{"compound": "Pt2Al", "space_group": "Pnma", "system": "-1.2% isotropic strain within the (010) plane", "method": "r²SCAN", "a [Å]": 5.349, "b-axis length [Å]": 4.129, "unit-cell parameter c [Å]": 7.846, "calculated density [g cm⁻³]": 15.99, "average nearest-neighbor distance ⟨dNN⟩ [Å]": 2.545, "shortest bond length from Al to its first coordination sphere [Å]": 2.545}
{"compound": "FeCo2Ni", "space_group": "I-4m2", "system": "-1.6% isotropic strain within the (001) plane", "method": "HSE", "DOS within ~0.2 eV of EF [states/eV per atom]": 0.346, "spin polarization around the Fermi energy [%]": -44.71, "maximum site-projected spin moment [Bohr magnetons]": 3.180}
{"compound": "La4CoPdN4", "space_group": "Cmmm", "method": "r²SCAN", "DOS within ~0.2 eV of EF [states/eV per atom]": 0.244, "spin polarization around the Fermi energy [%]": -25.97, "maximum site-projected spin moment [Bohr magnetons]": 1.666}
{"compound": "Rb2NbVS4", "space_group": "P-6m2", "method": "HSE", "theoretical band gap [eV]": 0.30}
{"compound": "ZrSn5N8", "space_group": "R-3m", "method": "HSE", "theoretical direct band gap [eV]": 1.772}
{"compound": "Ti3NbCo2", "space_group": "P4/mmm", "method": "HSE", "remark": "without LO-TO splitting", "maximum zone-center phonon frequency (no LO-TO splitting) [1/cm]": 329}
{"compound": "silicon monoselenide (SiSe)", "space_group": "C2/m", "method": "DFT-LDA", "cell volume per atom [Å³ per atom]": 24.8}
{"compound": "InGe3O6H3", "space_group": "R3m", "method": "mBJ", "remark": "doubtful", "harmonic average of the effective mass of holes over crystal directions [mₑ]": 3.464}
{"compound": "V5Ir", "space_group": "Cmmm", "method": "r²SCAN", "remark": "doubtful: two programs disagree under PBEsol", "589 nm extinction coefficient": 4.051, "193 nm extinction coefficient": 2.549}
{"compound": "Ti4MoGeSi2", "space_group": "Imm2", "system": "+1.2% isotropic strain within the (001) plane", "method": "r²SCAN", "DOS within ~0.2 eV of EF [states/eV per atom]": 0.577, "energy relative to the unstrained structure [meV per atom]": 2.365, "average of the two in-plane principal stresses (tension taken as positive) [GPa]": 2.054}
{"compound": "CrPt3Se8", "space_group": "C2/m", "method": "OFR2", "remark": "doubtful: it includes the strain energy of another functional's geometry", "ΔHf [eV atom⁻¹]": -0.46}
{"compound": "Ti5Cu6Al", "space_group": "Immm", "system": "+1.6% isotropic strain within the (010) plane", "method": "CHGNet 0.3.0 (machine-learned potential)", "energy relative to the unstrained structure [meV per atom]": 0.594, "average of the two in-plane principal stresses (tension taken as positive) [GPa]": 0.355}
{"compound": "Ba2Ca2Hg4BiSb3", "space_group": "Cm", "method": "PET-MAD-S 1.6 (machine-learned potential)", "ΔHf [eV atom⁻¹]": -0.70}
{"compound": "Rb2Ag2HfSe4", "space_group": "C222", "system": "on the lattice of Rb2Ag2HfS4", "method": "GW (G₀W₀@HSE06)", "theoretical direct band gap [eV]": 3.437}
{"compound": "CdNiO2", "space_group": "Pmmm", "method": "HSE", "cell volume per atom [Å³ per atom]": 11.3}
{"compound": "Au2GeSe3", "space_group": "Cmc21", "system": "-0.75% isotropic strain within the (100) plane", "method": "rev-vdW-DF2", "theoretical band gap [eV]": 0.63}
{"compound": "YIrIn", "space_group": "C2/m", "method": "vdW-DF-cx", "remark": "doubtful: it includes the strain energy of another functional's geometry", "ΔHf [eV atom⁻¹]": -0.57}
{"compound": "In3As2Sb", "space_group": "Immm", "method": "SCAN+rVV10", "theoretical band gap [eV]": 0.00}
{"compound": "YIrGe2", "space_group": "Cmcm", "system": "9 GPa", "method": "HSEsol", "theoretical band gap [eV]": 0.00}
{"compound": "Hf4BC3", "space_group": "Pm-3m", "method": "DFT-LDA", "ΔHf [eV atom⁻¹]": -0.85}
{"compound": "FePd4In5", "space_group": "P4/mmm", "method": "PBEsol+DMFT", "largest paramagnetic-state d-shell local moment at long times [Bohr magnetons]": 1.552, "instantaneous d-shell moment (maximum over sites) [Bohr magnetons]": 2.129, "m*/m_band": 2.379}
{"compound": "Pt2AgCuAl6", "space_group": "P3m1", "method": "MACE-MPA-0 (machine-learned potential)", "bulk modulus [GPa]": 113}
{"compound": "Sc3In", "space_group": "Pm-3m", "method": "HSEsol", "bulk modulus [GPa]": 69}
{"compound": "RuCo6Ni2", "space_group": "Immm", "method": "PBEsol+DMFT", "theoretical band gap [eV]": 0.00}
{"compound": "NbCu2", "space_group": "I4/mmm", "method": "GGA-PBEsol", "Debye temperature (elastic) [K]": 365.9}
{"compound": "C10H12N2O4", "space_group": "P-1", "method": "DD-r²SCANH", "theoretical band gap [eV]": 6.85}
{"compound": "coesite (silica)", "system": "(100)-plane biaxial strain: +2%, cell clamped out of plane", "method": "r²SCAN", "harmonic average of the effective mass of holes over crystal directions [mₑ]": 3.179, "median optical transition energy [eV]": 14.19, "energy relative to the unstrained structure [meV per atom]": 6.337, "average of the two in-plane principal stresses (tension taken as positive) [GPa]": 4.901}
{"compound": "C17H13F3O5S", "space_group": "P-1", "method": "HISS", "theoretical direct band gap [eV]": 2.653, "harmonic average of the effective mass of holes over crystal directions [mₑ]": 1.849}
{"compound": "KIrSe2", "space_group": "R-3m", "method": "optB88-vdW", "harmonic average of the effective mass of holes over crystal directions [mₑ]": 0.882, "Hill-averaged shear modulus GH [GPa]": 33.12, "modulus of elasticity (Hill average) [GPa]": 84.32, "elastic tensor component C11 [GPa]": 139.2, "elastic tensor component C12 [GPa]": 42.98}
{"compound": "1T-HfS2", "space_group": "P-3m1", "method": "DFT-LDA", "theoretical direct band gap [eV]": 1.695}
{"compound": "manganese tetraboride (MnB4)", "space_group": "Immm", "method": "DFT-LDA", "theoretical band gap [eV]": 0.00}
{"compound": "V6NiSn", "space_group": "Pm-3", "method": "DFT-LDA", "DOS within ~0.2 eV of EF [states/eV per atom]": 1.712}